Relaxed structures from a DFT study of Ge on Si's site at the C core of the basal 90° Shockley partial in SiC (P63mc)

They can include metastable forms and reference structures, such as a clean host or a free molecule. Learned potentials proposed many of the starting structures, and made any amorphous part.

The defect in the dipole's cell (C448GeSi447, charge -2), relaxed in r2SCAN:
896
Lattice="19.5304 -20.1947 -1.4829 17.7455 20.1947 1.5496 0 0 12.3107" pbc="T T T"
C 7.013 -2.983 -0.083
Si 5.335 -2.256 -0.098
C 19.11 -17.969 -0.011
Si 20.902 -17.345 -0.02
C 15.695 -15.424 0.01
C 20.988 -15.45 0
Si 17.464 -14.803 0.009
Si 22.778 -14.824 0.002
C 17.503 -12.907 0.022
C 22.818 -12.918 0.024
Si 15.737 -12.28 0.026
Si 21.043 -12.284 0.024
Si 26.389 -12.302 0.043
C 10.429 -10.421 0.029
C 15.737 -10.398 0.038
C 21.053 -10.389 0.038
C 26.4 -10.388 0.048
Si 13.963 -9.784 0.039
Si 19.273 -9.759 0.041
Si 24.62 -9.737 0.044
C 8.648 -7.957 0.006
Si 10.421 -7.363 0.039
C 31.818 -5.314 0.04
Si 6.936 -4.857 -0.031
Si 28.182 -4.55 0.045
C 33.747 -2.811 0.019
C 28.173 -2.584 0.033
Si 31.974 -2.14 0.019
C 13.941 -7.903 0.052
C 19.25 -7.863 0.055
C 24.617 -7.824 0.053
C 29.974 -7.817 0.053
Si 15.696 -7.261 0.058
Si 21.023 -7.226 0.056
Si 26.401 -7.162 0.054
C 10.412 -5.512 0.061
C 15.643 -5.377 0.077
C 20.966 -5.338 0.068
C 26.385 -5.248 0.059
Si 12.139 -4.824 0.081
Si 17.391 -4.728 0.077
Si 22.738 -4.685 0.067
C 12.083 -2.937 0.126
C 17.273 -2.836 0.093
C 22.612 -2.797 0.077
Si 15.48 -2.22 0.11
Si 20.79 -2.183 0.082
Si 26.209 -2.05 0.074
C 15.249 -0.335 0.135
C 20.553 -0.303 0.088
C 25.782 -0.222 0.123
Si 18.76 0.322 0.097
Si 24.023 0.36 0.094
Si 10.319 -2.414 0.152
Si 13.428 0.277 0.186
C 9.896 -0.583 0.447
C 8.307 -0.562 1.102
Si 7.891 -2.396 1.442
C 2.935 -0.319 1.426
Si 4.757 0.292 1.373
C 4.93 2.184 1.433
Si 6.762 2.77 1.433
Si 18.247 -17.334 1.532
C 23.66 -15.469 1.536
C 18.334 -15.44 1.544
Si 20.112 -14.811 1.543
Si 7.768 -7.357 1.539
C 7.78 -5.499 1.522
C 4.44 -2.879 1.452
Si 2.716 -2.215 1.461
C 34.897 -0.29 1.539
C 29.664 -0.184 1.499
Si 36.69 0.333 1.531
Si 31.424 0.381 1.53
C 31.596 2.276 1.549
Si 33.361 2.879 1.549
C 6.821 4.681 1.494
C 8.635 7.234 1.549
C 12.208 9.785 1.55
Si 10.43 10.451 1.543
C 15.802 12.31 1.535
C 21.101 12.281 1.536
Si 17.586 12.932 1.532
Si 22.873 12.882 1.536
Si 12.243 12.984 1.534
C 17.648 14.824 1.515
C 22.91 14.76 1.514
Si 14.102 15.491 1.517
Si 19.437 15.451 1.508
C 19.561 17.348 1.48
Si 17.816 17.996 1.488
Si 14.833 -14.782 1.552
C 14.86 -12.895 1.563
C 20.154 -12.911 1.56
C 25.491 -12.939 1.576
Si 13.091 -12.28 1.565
Si 18.384 -12.283 1.563
Si 23.714 -12.289 1.567
C 13.089 -10.409 1.574
C 18.39 -10.394 1.577
C 23.727 -10.384 1.58
Si 11.313 -9.814 1.571
Si 16.613 -9.767 1.58
Si 21.943 -9.75 1.58
Si 27.292 -9.734 1.59
C 11.302 -7.95 1.578
C 16.588 -7.876 1.594
C 21.928 -7.848 1.592
C 27.298 -7.81 1.592
Si 13.054 -7.303 1.593
Si 18.352 -7.242 1.596
Si 23.708 -7.2 1.593
Si 29.081 -7.153 1.59
C 13.018 -5.428 1.616
C 18.293 -5.355 1.612
C 23.663 -5.307 1.603
C 29.095 -5.225 1.585
Si 9.543 -4.922 1.602
Si 14.752 -4.755 1.621
Si 20.053 -4.711 1.61
Si 25.446 -4.631 1.602
Si 30.928 -4.648 1.578
C 14.65 -2.862 1.648
C 19.927 -2.82 1.621
C 31.01 -2.756 1.564
C 25.342 -2.743 1.613
Si 18.123 -2.201 1.631
Si 34.675 -2.182 1.554
Si 23.482 -2.146 1.617
Si 29.213 -2.021 1.558
C 17.907 -0.316 1.64
C 23.18 -0.277 1.631
Si 21.402 0.336 1.626
C 10.539 2.064 1.596
C 15.934 2.202 1.635
C 21.24 2.23 1.611
C 26.428 2.382 1.599
Si 12.313 2.77 1.633
Si 17.699 2.837 1.619
Si 22.988 2.869 1.604
Si 28.166 3.002 1.56
C 12.237 4.675 1.599
C 17.612 4.727 1.596
C 22.918 4.758 1.589
C 28.18 4.863 1.566
Si 8.625 5.307 1.553
Si 14.022 5.334 1.594
Si 19.381 5.363 1.59
Si 24.669 5.417 1.583
Si 29.948 5.44 1.565
C 13.992 7.243 1.573
C 19.339 7.258 1.573
C 24.643 7.295 1.574
C 29.956 7.316 1.574
Si 12.206 7.874 1.566
Si 17.56 7.879 1.571
Si 22.872 7.887 1.572
Si 28.18 7.91 1.574
C 17.551 9.771 1.555
C 22.857 9.762 1.559
Si 15.778 10.41 1.551
Si 21.091 10.393 1.554
Si 26.398 10.372 1.566
C 9.558 -3.091 1.665
Si 12.869 -2.265 1.673
Si 16.101 0.308 1.663
Si 26.643 0.511 1.679
C 12.579 -0.383 1.753
Si 10.713 0.176 1.878
Si 7.476 0.195 2.75
C 5.614 -0.367 2.884
Si 6.936 -4.857 3.047
C 7.012 -2.982 2.995
Si 5.332 -2.259 2.98
Si 2.076 0.321 2.976
Si 28.8 0.53 3.024
C 7.614 2.085 2.967
C 2.244 2.214 2.997
Si 4.053 2.828 2.985
Si 5.931 5.338 3.035
Si 22.072 15.418 3.044
C 16.904 17.363 3.032
C 19.11 -17.969 3.068
Si 20.902 -17.345 3.059
C 15.695 -15.424 3.088
C 20.988 -15.45 3.078
Si 17.464 -14.803 3.086
Si 22.778 -14.824 3.08
C 17.503 -12.907 3.1
C 22.818 -12.918 3.102
Si 15.737 -12.28 3.103
Si 21.043 -12.284 3.102
Si 26.389 -12.302 3.123
C 10.429 -10.421 3.107
C 15.737 -10.398 3.116
C 21.053 -10.389 3.116
C 26.399 -10.387 3.126
Si 13.963 -9.784 3.116
Si 19.273 -9.759 3.119
Si 24.62 -9.737 3.122
C 8.648 -7.957 3.084
C 13.941 -7.903 3.13
C 19.25 -7.863 3.133
C 24.616 -7.824 3.131
C 29.974 -7.817 3.131
Si 10.421 -7.363 3.116
Si 15.696 -7.261 3.136
Si 21.023 -7.226 3.133
Si 26.401 -7.162 3.132
C 10.412 -5.512 3.139
C 20.966 -5.338 3.146
C 31.818 -5.314 3.118
C 26.385 -5.248 3.137
Si 22.738 -4.685 3.145
Si 28.182 -4.55 3.123
C 33.747 -2.811 3.097
C 28.173 -2.584 3.111
Si 31.974 -2.14 3.097
C 32.265 -0.26 3.072
Si 34.046 0.348 3.078
C 34.215 2.24 3.086
C 23.857 2.257 3.145
C 29.011 2.397 3.091
Ge 9.537 2.693 3.15
Si 20.355 2.849 3.149
Si 25.573 2.948 3.137
Si 30.764 2.932 3.091
C 9.528 4.699 3.115
C 14.934 4.711 3.138
C 20.273 4.738 3.131
C 25.545 4.822 3.123
C 30.817 4.814 3.102
Si 11.327 5.316 3.128
Si 16.71 5.354 3.132
Si 22.033 5.376 3.126
Si 27.303 5.452 3.108
C 11.315 7.234 3.107
C 16.671 7.253 3.113
C 21.995 7.265 3.112
C 27.295 7.32 3.112
Si 9.531 7.877 3.093
Si 14.886 7.876 3.109
Si 20.222 7.88 3.11
Si 25.521 7.901 3.112
C 9.538 9.797 3.082
C 14.883 9.774 3.093
C 20.208 9.766 3.095
C 25.512 9.767 3.105
Si 13.106 10.424 3.088
Si 18.44 10.403 3.091
Si 23.74 10.379 3.096
C 13.129 12.332 3.075
C 18.459 12.299 3.074
C 23.74 12.255 3.08
Si 14.921 12.949 3.072
Si 20.236 12.916 3.071
C 14.981 14.842 3.058
C 20.292 14.805 3.051
Si 16.781 15.467 3.051
C 15.643 -5.377 3.155
Si 12.139 -4.823 3.159
Si 17.392 -4.728 3.154
C 12.084 -2.937 3.204
C 17.273 -2.836 3.171
C 22.612 -2.797 3.155
Si 10.322 -2.408 3.232
Si 15.48 -2.22 3.188
Si 20.79 -2.183 3.16
Si 26.209 -2.05 3.152
C 15.248 -0.335 3.213
C 20.553 -0.302 3.166
C 25.782 -0.222 3.201
Si 18.76 0.322 3.174
Si 24.023 0.36 3.172
C 13.242 2.17 3.191
C 18.598 2.216 3.159
Si 15.018 2.818 3.171
Si 13.426 0.276 3.266
C 9.9 -0.57 3.529
C 8.31 -0.558 4.177
C 4.44 -2.879 4.532
Si 7.892 -2.393 4.52
Si 2.716 -2.215 4.539
C 2.935 -0.319 4.505
Si 4.757 0.292 4.453
C 4.929 2.184 4.519
Si 6.761 2.768 4.524
C 18.017 19.892 4.549
Si 18.247 -17.334 4.61
C 23.659 -15.469 4.615
C 18.334 -15.44 4.622
Si 14.833 -14.782 4.629
Si 20.112 -14.811 4.621
C 14.86 -12.895 4.64
C 20.154 -12.911 4.638
Si 13.091 -12.28 4.642
Si 18.384 -12.283 4.641
Si 23.714 -12.289 4.645
Si 11.313 -9.814 4.648
Si 7.768 -7.356 4.616
C 7.781 -5.498 4.6
C 31.01 -2.756 4.642
Si 34.675 -2.182 4.631
Si 29.213 -2.021 4.635
C 34.897 -0.29 4.617
C 29.664 -0.184 4.577
Si 36.69 0.333 4.609
Si 31.424 0.381 4.608
C 31.596 2.276 4.627
Si 33.361 2.879 4.627
Si 28.166 3.002 4.637
C 6.821 4.679 4.572
C 28.18 4.863 4.644
Si 8.624 5.308 4.642
Si 29.948 5.44 4.643
C 8.635 7.235 4.635
Si 12.206 7.874 4.645
Si 17.56 7.879 4.649
Si 22.872 7.887 4.649
C 12.208 9.785 4.629
C 17.551 9.771 4.633
C 22.857 9.763 4.637
Si 15.778 10.41 4.629
Si 21.091 10.393 4.631
Si 26.398 10.372 4.644
Si 10.43 10.451 4.621
C 15.802 12.31 4.613
C 21.101 12.281 4.613
Si 17.586 12.932 4.61
Si 22.873 12.882 4.614
Si 12.243 12.984 4.612
C 17.648 14.824 4.593
C 22.91 14.761 4.592
Si 14.102 15.491 4.595
Si 19.437 15.451 4.585
C 19.561 17.348 4.558
Si 17.815 17.996 4.566
C 25.49 -12.94 4.654
C 13.089 -10.409 4.652
C 18.39 -10.394 4.655
C 23.727 -10.385 4.657
Si 16.613 -9.767 4.657
Si 21.943 -9.75 4.658
Si 27.292 -9.734 4.668
C 11.302 -7.95 4.656
C 16.588 -7.876 4.672
C 21.928 -7.848 4.67
C 27.298 -7.81 4.67
Si 13.054 -7.303 4.67
Si 18.352 -7.242 4.674
Si 23.708 -7.2 4.671
Si 29.081 -7.154 4.668
C 13.018 -5.428 4.694
C 18.293 -5.355 4.689
C 23.663 -5.307 4.681
C 29.095 -5.225 4.662
Si 9.543 -4.921 4.679
Si 14.752 -4.755 4.699
Si 20.053 -4.711 4.688
Si 25.446 -4.631 4.68
Si 30.928 -4.648 4.656
C 9.559 -3.089 4.742
C 14.651 -2.863 4.726
C 19.927 -2.82 4.699
C 25.342 -2.743 4.691
Si 18.123 -2.201 4.709
Si 23.482 -2.146 4.694
C 17.907 -0.316 4.718
C 23.18 -0.277 4.708
Si 16.102 0.308 4.741
Si 21.402 0.336 4.704
C 15.934 2.202 4.713
C 21.24 2.23 4.689
C 26.428 2.382 4.676
Si 12.317 2.77 4.728
Si 17.699 2.837 4.697
Si 22.988 2.869 4.682
C 12.236 4.675 4.676
C 17.612 4.727 4.674
C 22.918 4.758 4.666
Si 14.022 5.334 4.673
Si 19.381 5.363 4.667
Si 24.669 5.417 4.661
C 13.992 7.243 4.651
C 19.339 7.258 4.651
C 24.643 7.295 4.652
C 29.956 7.316 4.651
Si 28.18 7.91 4.651
Si 12.87 -2.265 4.752
C 12.58 -0.384 4.834
Si 26.643 0.511 4.757
C 10.546 2.065 4.783
Si 10.714 0.172 4.976
Si 7.494 0.206 5.827
C 5.623 -0.36 5.96
C 7.687 2.106 6.045
C 19.11 -17.969 6.146
Si 20.902 -17.344 6.137
Si 6.936 -4.857 6.124
C 7.014 -2.982 6.072
Si 5.336 -2.256 6.057
Si 2.076 0.321 6.055
Si 28.8 0.53 6.102
C 2.243 2.214 6.076
Si 4.051 2.828 6.065
Si 5.931 5.337 6.113
Si 14.921 12.949 6.15
Si 20.236 12.916 6.149
C 14.981 14.842 6.136
C 20.292 14.805 6.128
Si 22.072 15.419 6.123
Si 16.781 15.467 6.129
C 16.904 17.363 6.11
C 15.695 -15.424 6.165
C 20.988 -15.449 6.156
Si 17.464 -14.803 6.164
Si 22.778 -14.823 6.158
C 17.503 -12.907 6.178
C 22.817 -12.918 6.179
Si 15.737 -12.28 6.181
Si 21.043 -12.284 6.18
Si 26.39 -12.306 6.2
C 10.429 -10.421 6.184
C 15.737 -10.398 6.193
C 21.053 -10.389 6.194
C 26.401 -10.39 6.203
Si 13.963 -9.784 6.194
Si 19.273 -9.759 6.196
Si 24.621 -9.739 6.199
C 8.648 -7.957 6.161
C 13.941 -7.903 6.208
C 19.25 -7.863 6.21
C 24.617 -7.825 6.208
C 29.975 -7.817 6.208
Si 10.421 -7.363 6.194
Si 15.696 -7.261 6.214
Si 21.023 -7.226 6.211
Si 26.402 -7.162 6.21
C 10.412 -5.512 6.216
C 15.643 -5.377 6.233
C 20.966 -5.338 6.223
C 31.818 -5.314 6.196
C 26.385 -5.248 6.215
Si 12.139 -4.824 6.237
Si 17.392 -4.728 6.232
Si 22.738 -4.685 6.222
Si 28.182 -4.55 6.2
C 17.273 -2.836 6.248
C 22.612 -2.797 6.233
C 33.747 -2.811 6.175
C 28.173 -2.584 6.188
Si 20.79 -2.183 6.237
Si 31.974 -2.14 6.175
Si 26.209 -2.05 6.23
C 20.553 -0.303 6.244
C 32.265 -0.26 6.15
Si 34.046 0.348 6.156
Si 24.023 0.36 6.25
C 18.598 2.216 6.237
C 34.215 2.241 6.164
C 23.857 2.257 6.222
C 29.011 2.397 6.169
Si 9.548 2.693 6.231
Si 20.355 2.849 6.226
Si 25.573 2.948 6.215
Si 30.763 2.932 6.168
C 9.529 4.629 6.193
C 14.935 4.712 6.216
C 20.273 4.738 6.209
C 25.545 4.822 6.201
C 30.817 4.814 6.179
Si 11.321 5.302 6.206
Si 16.711 5.354 6.209
Si 22.033 5.376 6.203
Si 27.303 5.452 6.186
C 11.311 7.226 6.184
C 16.671 7.253 6.19
C 21.995 7.265 6.19
C 27.295 7.32 6.189
Si 9.532 7.878 6.172
Si 14.886 7.876 6.187
Si 20.222 7.88 6.187
Si 25.521 7.901 6.189
C 9.539 9.798 6.161
C 14.883 9.774 6.171
C 20.208 9.766 6.173
C 25.512 9.767 6.183
Si 13.106 10.424 6.166
Si 18.44 10.403 6.169
Si 23.74 10.379 6.174
C 13.129 12.332 6.153
C 18.459 12.299 6.151
C 23.74 12.255 6.157
C 12.083 -2.938 6.282
Si 10.321 -2.414 6.311
Si 15.481 -2.22 6.266
C 15.25 -0.335 6.292
C 25.782 -0.222 6.279
Si 13.429 0.277 6.345
Si 18.76 0.322 6.252
C 13.252 2.171 6.274
Si 15.023 2.819 6.251
C 9.898 -0.582 6.609
C 8.31 -0.562 7.256
Si 4.762 0.293 7.529
C 4.441 -2.877 7.608
Si 7.891 -2.395 7.598
Si 2.717 -2.214 7.616
C 2.938 -0.318 7.582
C 4.941 2.185 7.592
Si 6.779 2.77 7.596
C 19.561 17.348 7.636
Si 17.815 17.996 7.644
C 18.017 19.892 7.627
Si 18.246 -17.333 7.687
C 23.66 -15.469 7.692
C 18.334 -15.44 7.7
Si 14.833 -14.782 7.707
Si 20.112 -14.811 7.698
C 14.86 -12.895 7.718
C 20.154 -12.911 7.715
C 25.49 -12.941 7.731
Si 13.091 -12.28 7.72
Si 18.384 -12.283 7.719
Si 23.714 -12.289 7.723
C 13.089 -10.409 7.73
C 18.39 -10.393 7.733
C 23.727 -10.385 7.735
Si 11.313 -9.815 7.726
Si 16.613 -9.767 7.735
Si 21.943 -9.75 7.735
Si 27.293 -9.735 7.745
C 11.302 -7.95 7.733
C 16.588 -7.876 7.75
C 21.928 -7.848 7.748
C 27.298 -7.811 7.747
Si 7.768 -7.357 7.694
Si 13.054 -7.303 7.748
Si 23.708 -7.201 7.749
Si 29.081 -7.154 7.746
C 7.78 -5.499 7.677
C 29.095 -5.225 7.74
Si 30.928 -4.647 7.733
C 31.01 -2.756 7.719
Si 34.675 -2.182 7.709
Si 29.213 -2.021 7.713
C 34.897 -0.29 7.694
C 29.664 -0.184 7.654
Si 36.69 0.333 7.687
Si 31.424 0.381 7.686
C 31.596 2.276 7.704
Si 33.36 2.879 7.704
Si 28.166 3.002 7.715
C 6.822 4.679 7.65
C 22.919 4.758 7.744
C 28.18 4.863 7.721
Si 8.628 5.293 7.715
Si 19.381 5.363 7.745
Si 24.669 5.417 7.739
Si 29.948 5.44 7.72
C 8.638 7.225 7.709
C 13.992 7.242 7.729
C 19.339 7.258 7.729
C 24.643 7.295 7.73
C 29.956 7.316 7.729
Si 12.205 7.871 7.722
Si 17.56 7.88 7.727
Si 22.872 7.887 7.727
Si 28.18 7.91 7.729
C 12.207 9.783 7.706
C 17.551 9.771 7.71
C 22.857 9.763 7.715
Si 15.778 10.41 7.707
Si 21.091 10.393 7.709
Si 26.398 10.372 7.722
Si 10.431 10.45 7.699
C 15.802 12.31 7.691
C 21.101 12.281 7.691
Si 17.586 12.932 7.687
Si 22.873 12.882 7.692
Si 12.243 12.984 7.69
C 17.648 14.824 7.67
C 22.911 14.76 7.67
Si 14.102 15.491 7.673
Si 19.437 15.451 7.663
Si 18.352 -7.242 7.752
C 13.018 -5.428 7.771
C 18.293 -5.355 7.767
C 23.664 -5.307 7.758
Si 9.543 -4.924 7.757
Si 14.752 -4.755 7.776
Si 20.053 -4.711 7.765
Si 25.446 -4.631 7.757
C 9.557 -3.093 7.821
C 14.649 -2.861 7.804
C 19.927 -2.82 7.777
C 25.342 -2.743 7.769
Si 12.867 -2.263 7.829
Si 18.123 -2.201 7.786
Si 23.482 -2.146 7.772
C 17.907 -0.316 7.796
C 23.18 -0.277 7.786
Si 16.102 0.308 7.819
Si 21.402 0.336 7.781
Si 26.643 0.511 7.835
C 10.51 2.084 7.809
C 15.937 2.202 7.792
C 21.24 2.23 7.766
C 26.428 2.382 7.754
Si 12.305 2.77 7.798
Si 17.701 2.837 7.775
Si 22.988 2.869 7.76
C 12.236 4.674 7.753
C 17.613 4.727 7.751
Si 14.021 5.334 7.75
C 12.575 -0.379 7.911
Si 10.705 0.183 8.046
Si 7.493 0.206 8.905
C 5.623 -0.36 9.038
Si 5.336 -2.255 9.135
Si 2.078 0.321 9.132
C 7.686 2.106 9.124
Si 4.057 2.828 9.14
C 19.11 -17.969 9.222
Si 20.902 -17.344 9.213
C 15.695 -15.424 9.243
C 20.988 -15.449 9.233
Si 17.464 -14.803 9.242
Si 22.778 -14.823 9.234
C 8.648 -7.957 9.239
Si 6.936 -4.857 9.202
C 7.013 -2.983 9.15
C 32.265 -0.26 9.228
Si 34.045 0.348 9.233
Si 28.8 0.53 9.179
C 2.246 2.214 9.152
C 34.214 2.24 9.241
C 29.011 2.397 9.247
Si 30.763 2.932 9.246
Si 5.932 5.337 9.191
Si 9.532 7.874 9.248
C 9.538 9.795 9.237
C 14.883 9.774 9.248
Si 13.106 10.423 9.243
Si 18.44 10.403 9.246
C 13.129 12.332 9.23
C 18.46 12.299 9.229
C 23.74 12.255 9.235
Si 14.921 12.948 9.227
Si 20.236 12.916 9.226
C 14.981 14.842 9.213
C 20.292 14.806 9.206
Si 22.072 15.419 9.2
Si 16.781 15.467 9.207
C 16.904 17.363 9.188
C 17.503 -12.907 9.256
C 22.817 -12.918 9.257
Si 15.737 -12.28 9.259
Si 21.043 -12.284 9.257
Si 26.39 -12.306 9.277
C 10.429 -10.421 9.262
C 15.737 -10.398 9.271
C 21.053 -10.389 9.271
C 26.401 -10.39 9.281
Si 13.963 -9.784 9.272
Si 19.273 -9.759 9.274
Si 24.621 -9.739 9.277
C 13.941 -7.903 9.285
C 19.25 -7.863 9.288
C 24.617 -7.825 9.286
C 29.975 -7.817 9.286
Si 10.421 -7.364 9.272
Si 15.696 -7.261 9.291
Si 21.023 -7.226 9.289
Si 26.402 -7.162 9.287
C 10.412 -5.513 9.294
C 15.643 -5.377 9.311
C 20.966 -5.338 9.301
C 31.818 -5.314 9.273
C 26.385 -5.248 9.292
Si 12.139 -4.823 9.314
Si 17.391 -4.727 9.31
Si 22.738 -4.685 9.3
Si 28.182 -4.55 9.278
C 17.272 -2.835 9.326
C 22.612 -2.797 9.31
C 33.747 -2.811 9.252
C 28.173 -2.584 9.266
Si 15.48 -2.22 9.343
Si 20.79 -2.183 9.315
Si 31.973 -2.14 9.252
Si 26.209 -2.05 9.307
C 20.553 -0.302 9.321
Si 18.761 0.322 9.33
Si 24.023 0.36 9.327
C 13.244 2.171 9.347
C 18.6 2.216 9.315
C 23.857 2.257 9.3
Si 9.545 2.694 9.294
Si 15.019 2.819 9.326
Si 20.356 2.849 9.304
Si 25.573 2.948 9.293
C 9.528 4.629 9.271
C 14.934 4.711 9.294
C 20.273 4.738 9.286
C 25.545 4.822 9.278
C 30.817 4.814 9.257
Si 11.321 5.301 9.284
Si 16.71 5.354 9.287
Si 22.034 5.376 9.281
Si 27.303 5.452 9.264
C 11.311 7.224 9.263
C 16.671 7.253 9.268
C 21.995 7.265 9.268
C 27.295 7.32 9.267
Si 14.886 7.875 9.265
Si 20.222 7.88 9.265
Si 25.521 7.901 9.267
C 20.208 9.766 9.25
C 25.512 9.767 9.261
Si 23.74 10.379 9.252
C 12.083 -2.937 9.359
Si 10.32 -2.412 9.387
C 15.248 -0.334 9.369
C 25.782 -0.222 9.356
Si 13.426 0.278 9.421
C 9.896 -0.578 9.683
C 8.309 -0.561 10.335
Si 4.761 0.293 10.607
C 4.441 -2.877 10.686
Si 7.891 -2.395 10.675
Si 2.717 -2.214 10.694
C 2.938 -0.318 10.66
C 29.664 -0.184 10.732
C 4.941 2.185 10.67
Si 6.779 2.77 10.673
C 6.822 4.679 10.728
C 17.649 14.824 10.748
C 22.91 14.76 10.747
Si 19.437 15.451 10.741
C 19.561 17.348 10.713
Si 17.816 17.996 10.721
C 18.018 19.892 10.704
Si 18.247 -17.334 10.765
C 23.659 -15.469 10.769
C 18.334 -15.44 10.777
Si 14.833 -14.782 10.785
Si 20.112 -14.811 10.776
C 14.86 -12.895 10.796
C 20.154 -12.911 10.793
C 25.49 -12.94 10.809
Si 13.091 -12.28 10.798
Si 18.384 -12.283 10.796
Si 23.714 -12.289 10.8
C 13.089 -10.409 10.807
C 18.39 -10.394 10.81
C 23.727 -10.385 10.813
Si 11.313 -9.815 10.804
Si 16.613 -9.767 10.813
Si 21.943 -9.75 10.813
Si 27.292 -9.734 10.822
C 11.302 -7.95 10.811
C 16.588 -7.876 10.827
C 21.928 -7.848 10.825
C 27.298 -7.81 10.825
Si 7.768 -7.357 10.772
Si 13.054 -7.303 10.826
Si 18.352 -7.242 10.829
Si 23.708 -7.2 10.826
Si 29.081 -7.154 10.823
C 7.78 -5.5 10.755
C 13.018 -5.428 10.849
C 18.293 -5.355 10.845
C 23.663 -5.307 10.836
C 29.095 -5.225 10.817
Si 9.543 -4.924 10.834
Si 20.053 -4.711 10.843
Si 25.446 -4.631 10.835
Si 30.928 -4.648 10.811
C 31.01 -2.756 10.797
C 25.342 -2.743 10.846
Si 34.675 -2.182 10.787
Si 23.482 -2.146 10.85
Si 29.213 -2.021 10.791
C 34.897 -0.29 10.772
Si 36.69 0.333 10.764
Si 31.424 0.381 10.763
C 21.24 2.23 10.845
C 31.596 2.276 10.782
C 26.428 2.382 10.832
Si 22.988 2.869 10.838
Si 33.36 2.879 10.782
Si 28.166 3.002 10.793
C 12.236 4.674 10.831
C 17.613 4.727 10.829
C 22.919 4.758 10.822
C 28.18 4.863 10.799
Si 8.628 5.293 10.792
Si 14.021 5.334 10.828
Si 19.381 5.363 10.823
Si 24.669 5.417 10.816
Si 29.948 5.44 10.798
C 8.638 7.225 10.786
C 13.992 7.242 10.806
C 19.339 7.258 10.806
C 24.643 7.295 10.807
C 29.956 7.316 10.807
Si 12.205 7.871 10.8
Si 17.56 7.88 10.804
Si 22.872 7.887 10.805
Si 28.18 7.91 10.807
C 12.207 9.783 10.783
C 17.551 9.771 10.788
C 22.857 9.762 10.792
Si 15.778 10.41 10.784
Si 21.091 10.393 10.787
Si 26.398 10.371 10.799
Si 10.431 10.45 10.776
C 15.802 12.31 10.768
C 21.101 12.281 10.769
Si 17.586 12.932 10.765
Si 22.873 12.882 10.769
Si 12.243 12.984 10.767
Si 14.102 15.491 10.75
Si 14.752 -4.755 10.854
C 9.557 -3.093 10.896
C 14.649 -2.861 10.881
C 19.927 -2.82 10.854
Si 12.867 -2.262 10.907
Si 18.123 -2.201 10.864
C 17.907 -0.316 10.873
C 23.18 -0.277 10.864
Si 16.102 0.308 10.896
Si 21.402 0.336 10.859
Si 26.643 0.511 10.912
C 10.509 2.085 10.872
C 15.936 2.202 10.867
Si 12.304 2.77 10.872
Si 17.701 2.837 10.851
C 12.574 -0.378 10.988
Si 10.704 0.183 11.12
Si 7.492 0.206 11.983
C 5.622 -0.361 12.116
Si 2.076 0.321 12.208
C 7.686 2.106 12.202
C 2.243 2.214 12.228
Si 4.052 2.828 12.215
C 32.265 -0.26 12.305
Si 34.046 0.348 12.311
Si 28.8 0.53 12.257
C 34.215 2.241 12.319
C 29.011 2.397 12.324
Si 30.763 2.932 12.324
C 9.529 4.629 12.35
C 30.817 4.814 12.335
Si 5.931 5.338 12.268
Si 27.303 5.452 12.342
C 11.311 7.226 12.341
C 16.671 7.253 12.346
C 21.995 7.265 12.345
C 27.295 7.32 12.345
Si 9.532 7.878 12.324
Si 14.886 7.876 12.342
Si 20.222 7.88 12.343
Si 25.521 7.901 12.345
C 9.539 9.797 12.314
C 14.883 9.774 12.325
C 20.208 9.766 12.328
C 25.512 9.767 12.338
Si 13.106 10.424 12.32
Si 18.44 10.403 12.324
Si 23.74 10.379 12.329
C 13.129 12.332 12.307
C 18.459 12.299 12.307
C 23.74 12.255 12.313
Si 14.921 12.949 12.305
Si 20.236 12.916 12.304
C 14.981 14.842 12.291
C 20.292 14.806 12.284
Si 22.072 15.419 12.278
Si 16.781 15.467 12.284
C 16.904 17.363 12.265
C 13.25 2.171 12.42
C 18.598 2.216 12.392
C 23.857 2.257 12.378
Si 9.548 2.692 12.361
Si 15.022 2.819 12.401
Si 20.355 2.849 12.382
Si 25.573 2.948 12.37
C 14.935 4.712 12.371
C 20.273 4.738 12.364
C 25.545 4.822 12.356
Si 11.321 5.302 12.361
Si 16.711 5.354 12.364
Si 22.033 5.376 12.359
C 18.017 19.892 13.782
